{"formula": "β-Si₃N₄(0001) (NH₂: 6.0 nm⁻², NH: 6.0 nm⁻²)", "case": "band of the bend of NH bonded to two Si (the higher in wavenumber of 2 such; one mode per cell) at the reacting site before the step N-MoF5* + NH3 → N-MoF4(NH2)* + HF (earlier: MoF6 binds at N-H and loses F as HF; one surface proton had also moved), slab model with a cell area of 1.5 nm²", "xc": "rev-vdW-DF2", "remark": "not checked against measurements", "infrared intensity per cell for polarization perpendicular to the surface [km/mol]": 5.2}
{"formula": "a-SiO₂ terminated by OH at an areal density of 4.1 nm⁻²", "case": "band of the Si-O stretch of OH bonded to Hf and Si (one mode per cell) at the reacting site before the step O-H* + O-HfI3* → (O)2HfI2* + HI (earlier: HfI4 binds at O-H and loses I as HI), slab model with a cell area of 1.5 nm²", "xc": "rev-vdW-DF2", "remark": "not checked against measurements; one small patch, and a learned potential made the glass", "infrared intensity per cell for polarization perpendicular to the surface [km/mol]": 16}
{"formula": "amorphous InGaZnO4 with 6.9 OH per nm²", "case": "band of the skeletal bend at Al bonded to two Cl and two O (mixed with the In-O stretch of OH bonded to Al and In; one mode per cell) at the reacting site before the step O-H* + O-AlCl2* → (O)2AlCl* + HCl (earlier: AlCl3 monomer binds at O-H and loses Cl as HCl), 1.2 nm² cell", "xc": "rev-vdW-DF2", "remark": "not checked against measurements; one small patch, and a learned potential made the glass; other bonds also changed, which the equation doesn't show; less sure, as it couples to atoms that were held", "infrared intensity per cell for polarization perpendicular to the surface [km/mol]": 35}
{"formula": "p(2×2) buckled-dimer reconstruction of clean Si(100)", "case": "band of the torsion of CH3 bonded to N (mixed with the motion of the slab's own bonds; 3 modes per cell) at the reacting site after the step HfCp(NMe2)3 → Hf(C5H5)(NMe2)2* + NMe2*, slab model with a cell area of 1.2 nm²", "xc": "r2SCAN+rVV10", "remark": "not checked against measurements; the product may have lower forms; less sure, as it couples to atoms that were held", "infrared intensity per cell for polarization perpendicular to the surface [km/mol]": 1.0}
{"formula": "bare W(110)", "case": "band of the W-O stretch of O bonded to C and two W (mixed with the skeletal bend at C bonded to O, Ru and three W; one mode per cell) at the reacting site after the step Ru(dmbd)(CO)3 → Ru(dmbd)(CO)2* + CO* (dmbd = 2,3-dimethylbutadiene), 1.1 nm² cell", "xc": "r2SCAN+rVV10", "remark": "not checked against measurements; the product may have lower forms", "infrared intensity per cell for polarization perpendicular to the surface [km/mol]": 0.0}
{"formula": "Mo(110), with half a layer of O in threefold hollows (2×1)", "case": "band of the symmetric C-H stretch of CH3 bonded to N (one mode per cell) at the reacting site after the step SiMe3(NMe2) → SiMe3* + NMe2*, 1.1 nm² cell", "xc": "r2SCAN+rVV10", "remark": "not checked against measurements; the product may have lower forms", "infrared intensity per cell for polarization perpendicular to the surface [km/mol]": 5.8}
{"formula": "fluorinated monoclinic HfO2(-111), with 18.3 F per nm²", "case": "band of the Hf-F stretch of F bonded to three Hf (mixed with the skeletal bend at Hf bonded to four F and three O; skeletal bend at Hf bonded to five F and three O; 3 modes per cell), slab model with a cell area of 1.3 nm²", "xc": "rev-vdW-DF2", "remark": "not checked against measurements; less sure, as it couples to atoms that were held", "infrared intensity per cell for polarization perpendicular to the surface [km/mol]": 0.1}
{"formula": "bare (100) facet of MgO", "case": "band of the symmetric C-H stretch of CH3 bonded to Si (2 modes per cell) at the reacting site after the step SiMe3(NMe2) → SiMe3* + NMe2*, slab model with a cell area of 1.4 nm²", "xc": "HSE06-D3(BJ)", "remark": "not checked against measurements; the product may have lower forms", "infrared intensity per cell for polarization perpendicular to the surface [km/mol]": 0.6}